Computed values

Formula & Space group & System & Functional & Remark & Result \\
\hline
amorphous In-Ga-O with In:Ga = 1:1 & - & In atom (bonded to 5 O; 3.39 Å from the defect) at an O vacancy with one H 3.0 Å away (charge +1; as H on metal; the missing O was bonded to 2 In and 2 Ga; the metals nearest to the vacant site are In at 2.2 Å, Ga at 2.4 Å, Ga at 2.4 Å, In at 2.8 Å and Ga at 3.4 Å) & r2SCAN & not checked against measurements; a learned potential made the glass; without the cell's charged background, about 0.2 eV higher per unit of positive charge; with the core hole its sign may differ & initial-state chemical shift of the In 1s binding energy from its mean in the defect-free film 0.03 eV; initial-state ΔBE(In 1s) vs. the same atom without the defect -0.12 eV \\
amorphous In-Zn oxide (In:Zn = 2:1) & - & O atom (bonded to 2 In and 2 Zn; 2.97 Å from the defect) at interstitial H (charge -1; as H on metal; nearest metals In at 1.8 Å, In at 1.9 Å, Zn at 2.9 Å, In at 3.0 Å and In at 3.2 Å) & LAK on r²SCAN geometries & such values missed their lab check; a learned potential made the glass; usually not the lowest form at this charge & C_Q (e²qQ/h) of ¹⁷O -2.23 MHz \\
amorphous In-Ga-Zn oxide (In:Ga:Zn = 3:1:1) & - & Zn atom (neighbours O at 2.00, 2.02, 2.05 and 2.11 Å; H at 1.72 Å; nearest metal In at 2.81 Å; 1.72 Å from the defect) at interstitial H (charge -1; as H on metal; nearest metals Zn at 1.7 Å, In at 1.8 Å, Zn at 2.8 Å, Ga at 3.1 Å and In at 3.2 Å) & r2SCAN & such values missed their lab check; a learned potential made the glass; usually not the lowest form at this charge; the sign means little, as η is near 1 & ⁶⁷Zn NMR quadrupolar coupling parameter C_Q -9.6 MHz; electric field gradient asymmetry parameter 0.89 \\
vacuum-separated ZrO2 (001) slab containing 2 cation planes and constructed from the non-centrosymmetric orthorhombic structure (space group Pca2_1) & - & P ∥ c, 2 H2O(ads) per face, 27 Å² cell & r²SCAN+rVV10 & not checked against measurements; it may have no barrier to the lower form; only metastable & average bond length of OH coordinated to 2 cations on the positively polarized surface 2.22 Å; average Bader charge of OH coordinated to 2 cations on the positively polarized surface -0.70 e \\
β-ZrF4(100) with one added ZrF4 unit & - & ligand transfer F* + TiCl4 → Cl* + TiFCl3, which hands Cl to the added Zr atom (originally bonded to 6 F), 1.54 nm² surface cell & rev-vdW-DF2//r²SCAN+rVV10 & r2SCAN+rVV10 missed its lab check on barriers; a higher saddle may lie on the way; a lower path may exist; the saddle may be that of another motion & activation energy from the initial state 0.14 eV; ETS − E_separated reactants -0.49 eV; reverse barrier from the adsorbed products 0.15 eV \\
β-Ga2O3 & C2/m & complex formed by S substituting for O and N substituting for O, net charge 0, electron spin 1/2, host O sites with 3 bonds to Ga averaging 1.91 Å and 3 averaging 1.87 Å, symmetry close to C1 & HSE06 & this charge is never the stable one & spin population summed over all Ga atoms -0.01 electrons; spin population summed over all N atoms 0.87 electrons; spin population summed over all O atoms 0.12 electrons; spin population summed over all S atoms 0.02 electrons \\
Al(N(CH3)2)3I adsorbed on Al/Cu-terminated θ-CuAl2(101) & - & - & optB88-vdW//rev-vdW-DF2 & the same calculation in rev-vdW-DF2 missed its lab check & formation energy (reference states: Al(s), CH4(g), NH3(g), HI(g), H2(g)) 0.71 eV \\
w-AlN & - & complex formed by S substituting for N and Mg substituting for Al, charge +1, spin 1/2, about Cs symmetry, nucleus: N with 4 Al at 1.86 to 1.90 Å, 2.96 Å from the atom with the most spin, mean of 2 alike & r²SCAN on HSE06 geometries & in a test radical the isotropic part was over 25% off the all-electron value & a_iso(¹⁴N) 1.54 MHz; ¹⁴N dipolar HFCC A_dip (A∥ = A_iso + 2A_dip) 1.88 MHz \\
monoclinic HfO2 & P21/c & C on O's site next to Nb on Hf's site, charge -1, on the O site with 4 Hf at 2.14 to 2.25 Å, atom: Hf with 6 O at 2.05 to 2.27 Å and 1 C at 2.20 Å, 2.2 Å from the defect & HSE06 ΔSCF on r²SCAN geometries & such values missed their lab check, which had only other elements; the frozen core may make Hf's shifts 10 to 20% too large & Hf 4f binding energy shift with respect to the pristine bulk -0.88 eV \\
chlorinated α-Al2O3(0001), with 5.1 terminal Cl and 5.1 bridging OH per nm² & - & Si atom (in C4H12NSi; bonded to 2 H and N, and to 3 O of the surface) of the adsorbed product of the step O-H* + SiH2(NEt2)2 → O-SiH2(NEt2)* + HNEt2, adsorption density 0.73 nm⁻² & r²SCAN ΔSCF on r²SCAN+rVV10 geometries & not checked against measurements; the product may have lower forms & Si 2p3/2 core-level binding-energy shift relative to Si bonded to 2 H and 2 N in gaseous SiH2(NEt2)2 2.48 eV; initial-state part of the Si 2p3/2 shift (relative to Si bonded to 2 H and 2 N in gaseous SiH2(NEt2)2) 3.69 eV; final-state (screening) part of the Si 2p3/2 shift (relative to Si bonded to 2 H and 2 N in gaseous SiH2(NEt2)2) -1.21 eV \\
subsurface interstitial H under the Cu(100) surface & - & the most weakly bound atom of an adsorbed layer of 15.4 H atoms/nm² (9 per cell), with the others left on the surface, most stable site up to 2.15 Å deep & rev-vdW-DF2 & a host atom moved far off its site; metastable, as a structure with another adatom moved lies lower & Δr_max of the host atoms (due to all H in the cell) 1.37 Å; total strain energy of the substrate in the simulation cell, arising from all its H atoms 0.80 eV \\
Al0.25Ga0.75As coherently grown on (001)-oriented GaAs & - & Al atom (bonded to 1 Ga at 2.41 Å and 3 As at 2.46 Å; bonded to the added Ga; 3.5 Å into the Al0.25Ga0.75As from the interface) at Ga on As's site (charge -1; spin moment 1 μB; 4.9 Å into the Al0.25Ga0.75As from the interface) in a stack & PBEsol ΔSCF on HSE06 geometries & atoms' shifts narrowly missed their lab check; one small model of the interface; the alloy is an ordered stand-in; the mean of any spin-split line; not converged with the cell's size; the frozen core made Al's shifts 12% off in test molecules & Al 2p chemical shift relative to the same atom in the absence of the defect -0.91 eV \\
Mo(110), with half a layer of O in threefold hollows (2×1) & - & N atom (in C8H21N2Si; bonded to H, C and Si) of reacted SiH2(NHtBu)2 (split into C8H21N2Si (on O) and H (on Mo)), coverage 0.55 per nm² & PBEsol ΔSCF on r²SCAN+rVV10 geometries & not checked against measurements; other products may be lower & core-level N 1s binding-energy shift (relative to N bonded to H, C and Si in gaseous SiH2(NHtBu)2, after adding the adsorbate-free surface's work function) 0.06 eV \\
α-cristobalite SiO2(101) with 4.9 single silanols per nm² & - & reaction O-WF5* + Me2NNH2 → O-WF4(NHNMe2)* + HF (co-reactant's ligand exchange; following O-H* + WF6 → O-WF5* + HF; the grafted W is bonded to one O of the surface), 1.63 nm² cell & r²SCAN+rVV10 & - & lower bound on the imaginary frequency of the transition state 847 cm^-1 \\
Mo3 Si1 & Pm-3n & N trapped at a vacancy of Si, N-Mo coordination number 4, one Mo leaves its site to form the antisite Mo_Si & RPBE on rescaled r²SCAN geometries & not checked against measurements & ZPE-uncorrected E_bind(N_i–vacancy) with attraction taken as positive 2.14 eV; N–vacancy binding energy (relative to interstitial N, positive for attraction, with r2SCAN ZPE correction) 2.15 eV \\
AlH2(N(CH3)2)/Ni2Al3(10-11) (Al-terminated) & - & - & r²SCAN+rVV10//rev-vdW-DF2 & the same calculation in rev-vdW-DF2 missed its lab check on binding energies & harmonic free energy of adsorption at 10 Pa and 200 °C -1.47 eV; harmonic free energy of adsorption at 10 Pa and 300 °C -1.19 eV; harmonic free energy of adsorption at 10 Pa and 400 °C -0.92 eV \\
ruthenium (0001) bearing a complete H adlayer in the fcc positions & - & C atom (in a molecule with no bond to the surface; bonded to 3 H and Al; one of 2 alike) of intact adsorbed AlMe2(OiPr), adsorption density 0.99 nm⁻² & PBEsol ΔSCF on r²SCAN+rVV10 geometries & not checked against measurements; at best metastable, as a reacted form is lower & C 1s core-level shift vs. C bonded to 3 H and Al in gaseous AlMe2(OiPr) (adsorbate-free surface work function added) -1.64 eV \\
N3≡Si• + NH2 near the polar-face Si3N4/Al0.25Ga0.75N interface & - & a-Si3N4/Al0.25Ga0.75N(000-1) N-face, interface 2, 1.0 Å into the a-Si3N4 & r2SCAN & one site in one model; this method missed its lab check & bond length N-H (q = 0) 1.008 Å; harmonic N-H stretch wavenumber, charge state 0 3571 cm^-1; anharmonic ν̃(N–H) stretch, charge state 0 3414 cm^-1; harmonic N-D bond-stretching wavenumber, charge state q = 0 2609 cm^-1; anharmonically corrected N-D stretch wavenumber for charge state 0 2525 cm^-1 \\
SiH3N(CH3)2* → N(CH3)2* + SiH3* step on Si-terminated tetragonal-phase WSi2(112) at an W pre-coverage of 18.5 nm⁻² & - & surface cell area 1.24 nm² & optB88-vdW//rev-vdW-DF2 & the same calculation in rev-vdW-DF2 missed its lab check on clean surfaces' barriers; a pose with a barely broken bond is lower; an adsorbed state may be short-lived; it may split as it lands; the barrier may be too high, as the path starts above the reactants' lowest state; the layer is metastable; further bonds break past the saddle & activation energy (Ea) relative to the adsorbed reactant state 1.08 eV \\
Gd-doped, O-deficient tetragonal Hf0.75Zr0.25O2 (P42/nmc) with Gd on 12.5% of cation sites and compensating vacancies on 3.12% of O sites & - & stress-free, Hf21Zr7Gd4O62 SQS supercell, one configuration & r²SCAN+rVV10 & nearer to cubic than to tetragonal & crystal density 9.273 g/cm³ \\
c-BN & - & complex formed by a N vacancy and Si substituting for B, charge +1, spin 1/2, about Cs symmetry, nucleus: N with 4 B at 1.52 to 1.56 Å, 1.52 Å from the atom with the most spin, mean of 2 alike & DD-PBE0 on HSE06 geometries & - & a_iso(¹⁴N) 9.86 MHz; ¹⁴N dipolar HFCC A_dip (A∥ = A_iso + 2A_dip) 2.25 MHz; ¹⁴N NQCC 0.17 MHz; atomic spin population (Voronoi partitioning) 0.038 electrons \\
4H-SiC & P6_3mc & complex formed by P substituting for C and Be substituting for Si, charge-state-specific ground-state geometry & HSE06 & it may have changed its form; not checked against measurements & strain-induced shift in formation energy under +2% in-plane biaxial strain on (001), charge state q = 0 -405 meV \\
isolated Al adatom on fully H-terminated diamond(111), one H per top C atom & - & - & transition-state theory on PBEsol & the same calculation in r2SCAN+rVV10 missed its lab check on barriers; a lower point lies beside this saddle; the prefactor is assumed, and may be tenfold off; only a scale, as the barrier is under 3 kT & hopping rate per path in the easiest direction at 25 °C 3.7e+12 s⁻¹; hopping rate per path in the easiest direction at 100 °C 5.2e+12 s⁻¹; hopping rate per path in the easiest direction at 250 °C 8.2e+12 s⁻¹; hopping rate per path in the easiest direction at 400 °C 1.1e+13 s⁻¹ \\
amorphous InGaZnO_x (In/Ga/Zn molar ratio 2/1/3) & - & O atom (bonded to 1 Ga and 3 Zn; 3.05 Å from the defect) at an O vacancy holding one H (charge -1; as H on metal; the missing O was bonded to 1 In and 2 Zn; nearest metals Zn at 1.2 Å, In at 1.8 Å, Zn at 2.0 Å, Zn at 3.2 Å and Zn at 3.3 Å) & HSE06 on r²SCAN geometries & such values missed their lab check; a learned potential made the glass; it may ionize in a larger cell; metals trap two of the electrons, and in HSE06 such forms are almost never as stable as charge +1; the sign means little, as η is near 1 & C_Q (e²qQ/h) of ¹⁷O -2.64 MHz \\
2H-WS2 & P6_3/mmc & complex formed by Mo substituting for W and C substituting for S, 2H polytype, at the measured lattice, charge 0, atom: C with 1 Mo at 2.02 Å, 2 W at 2.02 Å and 1 S at 2.61 Å, part of the defect & r2SCAN & - & ground-state partial charge on carbon from Bader analysis -0.94 e \\
ordered Mg0.5Zn0.5O & Pmc2_1 & Rh substituting for Mg, ordered alloy, chemical potentials referenced to the elemental phases & rev-vdW-DF2 with HSE06 band edges & not checked against measurements & E_form (EF at midgap) 6.51 eV; stable charge state q at midgap EF 1 e \\
anatase TiO2 & I4_1/amd & vanadium substituting for Ti, charge +2, spin 1/2, about C1 symmetry, nucleus: O with 1 V at 1.91 Å and 2 Ti at 1.99 to 2.01 Å, 2.64 Å from the atom with the most spin & r²SCAN on HSE06 geometries & a lower, rearranged state exists & ¹⁷O quadrupolar coupling constant CQ -2.25 MHz; atomic spin population (Voronoi partitioning) 0.050 electrons \\
rhombohedral perovskite LaAlO3 & - & Sr substituting for La, charge-state-specific ground-state geometry & DD-r²SCAN & rough, as the host's stress is far from linear; the supercell may bias an open shell's anisotropy; not checked against measurements & minimum eigenvalue of the elastic dipole tensor P(q = +1), electron chemical potential at the VBM (positive for a defect that expands the host) -1.5 eV; P2 (principal elastic dipole components ordered P1 ≤ P2 ≤ P3, positive = expansive), q = +1, EF = E_VBM 2.8 eV; P1 in the +1 charge state for EF = Ev (elastic dipole principal values ordered P1 ≥ P2 ≥ P3, positive for dilatation of the crystal) 5.3 eV \\
an extra W atom in amorphous Si4O5N2 & - & charge 0, mean over cells' lowest sites & r²SCAN+rVV10 on r²SCAN geometries & not checked against measurements; a learned potential made the glass & formation energy in the W-rich limit (bulk W reference) 4.10 eV; E_sol vs. isolated W atom -4.26 eV \\
surface reaction CCH2CHCCCHCHC(ads) + O(ads) → CCHCHCCCHCHC(ads) + OH(ads) on Ir(100) & - & - & rev-vdW-DF2 & a much lower path may exist & C–H distance in the transition state, breaking bond 1.25 Å; length of the forming H-O bond in the transition state 1.42 Å; absolute value of the transition-state imaginary frequency, frozen slab 842 cm^-1; Bader charge on the adsorbate in the transition state (net) -1.33 e; ZPE difference between transition state and initial state -0.12 eV \\
N1 V1 & P-6m2 & Fe hopping between interstitial positions & r2SCAN & - & net atomic charge of Fe from Bader analysis, lowest-energy state 0.05 e; Fe magnetic moment in the lowest-energy configuration 0 μ_B; ground-state relaxation volume 15.2 Å³; minimum Fe-N distance in the ground state 1.70 Å; minimum Fe-V distance in the ground state 2.14 Å \\
Si dangling-bond defect of the N_2O≡Si type near the interface of Si2N2O on Si(001) & - & 3.4 Å into the amorphous Si2N2O from interface 2, total charge 0, reaction: Si• + HF → Si-F + H & HSE06 & one path at one site in one model; an end point may not be fully relaxed; not checked against measurements & reaction energy from isolated reactants to isolated products 0.10 eV \\